{"compound": "PdSnSe4", "space_group": "C2/m", "system": "As substituting for Se (next to 2 Pd and 1 Sn), 1 in 24", "method": "vdW-DF-cx", "remark": "doubtful: it includes the strain energy of another functional's geometry", "substitution energy [eV]": 0.72}
{"compound": "As2CoO6(11-20) surface", "space_group": "P-31m, no. 162", "system": "4.8 Å thick layer", "method": "PBEsol", "remark": "not the ground state", "electron affinity [eV]": 5.97}
{"compound": "Y2Pt2Pd4B", "space_group": "I4/mmm", "system": "neutral H interstitial, 36-atom cell", "method": "r2SCAN", "density of states within about 0.4 eV of the Fermi level [states/eV per atom]": 0.358}
{"compound": "N2OTaY(100) surface", "space_group": "Pnma, no. 62", "system": "11.4 Å thick layer", "method": "PBEsol", "ionization energy [eV]": 5.56}
{"compound": "BaCu2GeSe4", "space_group": "P3121, no. 152", "method": "SevenNet-l3i5 (machine-learned potential)", "formation energy [eV per atom]": -0.73}
{"compound": "Hf6RuS", "space_group": "P-1, no. 2", "method": "PET-OMat-S (machine-learned potential)", "bulk modulus [GPa]": 123}
{"compound": "InSb2Se(010) surface", "space_group": "P-1, no. 2", "system": "13.9 Å thick layer", "method": "MS-PBEl", "calculated smallest direct gap [eV]": 0.908}
{"compound": "AlAs4GaSc2", "space_group": "Amm2, no. 38", "method": "LAK", "remark": "doubtful: it includes the strain energy of another functional's geometry", "formation energy [eV per atom]": -0.69}
{"compound": "Al13Ba7", "space_group": "P-3m1, no. 164", "system": "gallium-on-aluminum substitution (6-fold site), 1 in every 26 substituted", "method": "PBEsol", "substitution energy [eV]": -0.29}
{"compound": "CeAu4Zn2", "space_group": "I4/mmm", "method": "MACE-MPA-0 (machine-learned potential)", "volume [Å³ per atom]": 19.2}
{"compound": "Mn3Pt2Ni5", "space_group": "Pmmm", "system": "(110) surface, 6.3 Å film", "method": "HSE03", "remark": "doubtful: it includes the strain energy of another functional's geometry", "surface energy [J/m²]": 1.55}
{"compound": "Al3Ga8", "space_group": "C2/m, no. 12", "system": "neutral gallium monovacancy (site 2 of 4), 44-atom simulation cell", "method": "HSE06", "density of states within about 0.4 eV of the Fermi level [states/eV per atom]": 0.336}
{"compound": "Mo4Nb5TaW4", "space_group": "Amm2, no. 38", "method": "r2SCAN", "density [g/cm³]": 12.61, "mean distance to the nearest neighbour [Å]": 2.730, "lattice constant a [Å]": 3.205, "lattice constant b [Å]": 4.568, "lattice constant c [Å]": 31.76, "mean distance from Ta to its 8 nearest neighbours [Å]": 2.816}
{"compound": "Ca4ScTe8Y3", "space_group": "R-3m, no. 166", "system": "neutral yttrium self-interstitial, 32-atom simulation cell", "method": "r2SCAN", "largest shift of a host atom [Å]": 2.445}
{"compound": "AsB3PSb(010) surface", "space_group": "Cm, no. 8", "system": "8.5 Å thick layer", "method": "HISS+SOC", "calculated band gap [eV]": 1.60}
{"compound": "stannite Cu2CdSnS4", "space_group": "I-42m", "system": "Ca substituting for Cu, 12.5% Ca", "method": "r2SCAN", "lattice constant a [Å]": 5.648, "lattice constant c [Å]": 11.12, "mean distance from the doped site to its 4 nearest neighbours [Å]": 2.664, "change in volume per atom [%]": 4.583}
{"compound": "BaSr2Te3", "space_group": "C2/c", "method": "HSE12s", "transverse speed of sound in a polycrystal [km/s]": 2.042, "elastic Debye temperature [K]": 197.9}
{"compound": "Y3Sc2", "space_group": "R-3m", "system": "(11-20) surface, 5.1 Å film", "method": "PET-OMat-S (machine-learned potential)", "surface energy [J/m²]": 1.01}
{"compound": "ordered Ba0.25Ca0.75Al2", "space_group": "P3m1, no. 156", "system": "neutral calcium monovacancy (next to 12 Al and 4 Ca), 36-atom simulation cell", "method": "r²SCAN+SOC", "density of states within about 0.4 eV of the Fermi level [states/eV per atom]": 0.465}
{"compound": "2H-WTe2", "space_group": "P63/mmc", "system": "sheet, 1 layer", "method": "LDA (VWN)", "calculated smallest direct gap [eV]": 1.059}
{"compound": "ordered Mg0.5Cd0.5Te(010) surface", "space_group": "C2/m, no. 12", "system": "10.5 Å thick layer", "method": "r2SCAN", "mean distance to the nearest neighbour [Å]": 2.884, "distance between the film's outermost nuclei [Å]": 8.664, "shortest distance between two atoms [Å]": 2.752}
{"compound": "cubic antiperovskite Ba3NSn", "system": "bismuth-on-tin substitution, 1 in every 8 substituted", "method": "HSE06", "density of states within about 0.4 eV of the Fermi level [states/eV per atom]": 0.984}
{"compound": "GeLaRh(001) surface", "space_group": "C2/m, no. 12", "system": "5.2 Å thick layer", "method": "HSE06", "density of states within about 0.2 eV of the Fermi level [states/eV per atom]": 0.599}
{"compound": "ordered ZnSe0.5Te0.5", "space_group": "I-42d, no. 122", "method": "PBEsol", "hole mass (harmonic mean over directions) [m_e]": 0.221, "shear modulus (Hill average) [GPa]": 26.30, "Young's modulus (Hill average) [GPa]": 68.38, "elastic constant C11 [GPa]": 79.32, "elastic constant C12 [GPa]": 45.68}